Relaxed structures from a DFT study of O on N's site next to Si on B's site in BN (F-43m)

They can include metastable forms, forms that only their symmetry keeps from distorting, and reference structures, such as a clean host or a free molecule. Many lattices were held, and may come from another functional. Learned potentials proposed many of the starting structures, and made any amorphous part.

A supercell with the defect (107 B, 107 N, 1 O and 1 Si atoms), relaxed in r2SCAN:
216
Lattice="0 10.8294 0 -10.8294 0 0 0 0 10.8294" pbc="T T T"
B -7.206 0.015 0.01
B -3.62 0.011 0.002
B -0.008 0.014 0.008
B -9.018 1.796 0.005
B -5.402 1.802 0.002
B -1.813 1.802 0.002
B -7.179 3.565 0.003
B -3.605 3.615 0
B -0.005 3.57 0.005
B -8.972 5.222 0.029
B -5.409 5.414 0.003
B -7.196 7.226 0.024
B -3.605 7.224 0.002
B -5.409 9.028 0.006
B -1.843 9.068 0.004
B -9.007 9.093 0.063
N -0.844 6.345 0.844
N -9.927 0.908 0.912
N -6.305 0.907 0.91
N -2.715 0.909 0.907
N -8.109 2.688 0.913
N -4.506 2.713 0.905
N -0.907 2.696 0.907
N -9.916 4.451 0.928
N -6.309 4.506 0.906
N -2.694 4.521 0.896
N -8.154 6.304 0.872
N -4.508 6.319 0.903
N -6.306 8.122 0.922
N -2.71 8.132 0.902
N -4.513 9.93 0.909
N -8.105 9.97 0.932
N -0.915 9.954 0.915
N -9.921 8.23 0.975
B -9.02 0.022 1.828
B -5.41 0.002 1.811
B -1.811 0.011 1.811
B -7.211 1.802 1.815
B -3.609 1.811 1.808
B -0.003 1.802 1.813
B -9.02 3.579 1.827
B -5.407 3.612 1.809
B -1.802 3.617 1.802
B -10.816 5.432 1.775
B -7.222 5.407 1.803
B -3.599 5.42 1.8
B -9.042 7.239 1.803
B -5.408 7.22 1.812
B -1.774 7.227 1.774
B -7.213 9.034 1.819
B -3.61 9.025 1.81
B -0.004 9.068 1.843
N -8.116 0.91 2.723
N -4.511 0.906 2.711
N -0.908 0.909 2.715
N -9.925 2.697 2.72
N -6.311 2.709 2.712
N -2.707 2.714 2.707
N -8.121 4.508 2.709
N -4.507 4.517 2.707
N -0.897 4.521 2.694
N -9.926 6.324 2.699
N -6.322 6.316 2.704
N -2.694 6.322 2.694
N -8.12 8.125 2.709
N -4.511 8.121 2.713
N -0.903 8.132 2.71
N -6.313 9.929 2.717
N -2.712 9.931 2.711
N -9.928 9.956 2.734
B -7.217 0.001 3.617
B -3.612 0.002 3.611
B -0.002 0.011 3.62
B -9.023 1.804 3.618
B -5.412 1.807 3.612
B -1.808 1.811 3.609
B -7.215 3.61 3.612
B -3.608 3.615 3.608
B 0 3.615 3.604
B -9.025 5.418 3.606
B -5.413 5.415 3.608
B -1.801 5.42 3.598
B -7.222 7.22 3.61
B -3.605 7.221 3.604
B -0.002 7.224 3.605
B -9.026 9.031 3.615
B -5.414 9.024 3.615
B -1.81 9.025 3.609
N -9.928 0.906 4.514
N -6.315 0.902 4.516
N -2.711 0.906 4.511
N -8.119 2.708 4.513
N -4.512 2.71 4.512
N -0.906 2.713 4.506
N -9.927 4.514 4.508
N -6.315 4.514 4.512
N -2.707 4.517 4.507
N -8.124 6.317 4.512
N -4.511 6.318 4.511
N -0.904 6.319 4.508
N -9.93 8.124 4.513
N -6.32 8.119 4.516
N -2.713 8.121 4.511
N -8.121 9.925 4.517
N -4.515 9.927 4.515
N -0.909 9.93 4.513
B -9.027 0.003 5.41
B -1.811 0.002 5.41
B -7.217 1.804 5.414
B -3.612 1.807 5.412
B -0.002 1.802 5.402
B -9.024 3.605 5.407
B -5.413 3.611 5.413
B -1.809 3.612 5.407
B -7.22 5.414 5.415
B -3.609 5.415 5.413
B -0.003 5.414 5.409
B -9.028 7.219 5.416
B -5.418 7.218 5.418
B -1.812 7.22 5.408
B -7.222 9.02 5.42
B -3.615 9.024 5.414
B -0.006 9.028 5.409
B -5.416 10.828 5.416
N -8.12 0.896 6.313
N -4.516 0.902 6.315
N -0.911 0.907 6.305
N -9.928 2.685 6.293
N -6.315 2.706 6.315
N -2.712 2.709 6.311
N -8.122 4.504 6.311
N -4.513 4.514 6.315
N -0.906 4.506 6.309
N -9.933 6.315 6.316
N -6.324 6.316 6.324
N -2.704 6.316 6.322
N -8.133 8.119 6.325
N -4.516 8.119 6.319
N -0.922 8.122 6.305
N -9.933 9.941 6.304
N -6.32 9.922 6.32
N -2.717 9.929 6.312
B -3.618 0.001 7.216
B -0.011 0.015 7.206
B -9.022 1.792 7.207
B -5.414 1.804 7.217
B -1.815 1.802 7.21
B -7.215 3.604 7.215
B -3.612 3.61 7.215
B -0.003 3.565 7.179
B -9.029 5.392 7.212
B -5.415 5.414 7.22
B -1.803 5.407 7.222
B -7.241 7.21 7.241
B -3.611 7.22 7.222
B -0.024 7.226 7.195
B -9.037 9.042 7.203
B -5.42 9.02 7.222
B -1.819 9.034 7.212
B -7.219 10.825 7.219
N -9.929 0.902 8.115
N -6.314 0.896 8.12
N -2.723 0.91 8.116
N -8.111 2.683 8.11
N -4.513 2.708 8.118
N -0.913 2.688 8.109
N -9.935 4.42 8.056
N -6.311 4.504 8.121
N -2.709 4.508 8.12
N -8.141 6.286 8.141
N -4.513 6.317 8.124
N -6.326 8.119 8.133
N -2.709 8.125 8.12
N -10.016 8.2 8.052
N -8.127 9.926 8.126
N -4.517 9.925 8.121
N -0.932 9.97 8.105
N -0.872 6.304 8.154
B -9.026 0.006 9.026
B -5.41 0.003 9.027
B -1.828 0.022 9.019
B -7.208 1.792 9.022
B -3.619 1.804 9.023
B -0.006 1.796 9.018
B -9.007 3.555 9.006
B -5.407 3.605 9.023
B -1.827 3.579 9.02
B -0.029 5.222 8.972
B -7.212 5.392 9.029
B -3.606 5.418 9.025
B -5.416 7.219 9.028
B -1.803 7.239 9.042
B -7.203 9.042 9.036
B -3.616 9.031 9.026
B -0.063 9.093 9.007
Si -9.308 7.245 9.307
O -9.834 5.743 9.834
N -8.115 0.902 9.929
N -4.514 0.906 9.928
N -0.912 0.908 9.926
N -9.924 2.686 9.924
N -6.293 2.685 9.928
N -2.72 2.697 9.925
N -8.056 4.42 9.935
N -4.508 4.514 9.927
N -0.928 4.451 9.915
N -6.316 6.315 9.933
N -2.699 6.324 9.925
N -4.513 8.124 9.929
N -0.975 8.23 9.92
N -6.305 9.941 9.933
N -9.931 9.952 9.931
N -2.735 9.957 9.928
N -8.052 8.2 10.016
B -10.749 7.505 10.748
B -1.775 5.432 10.816
